1. a-SiO₂ with 4.1 surface OH sites per nm², band of the antisymmetric C-H stretch of CH3 bonded to Si (4 modes per cell) at the reacting site after the step O-H* + SiMe3(OMe) → O-SiMe2(OMe)* + CH4, 1.5 nm² cell: GGA-PBEsol (remark: such values missed their lab check in r2SCAN+rVV10; one small patch, and a learned potential made the glass; the product may have lower forms) intensity-weighted ⟨ν̃_harm⟩ 3043 1/cm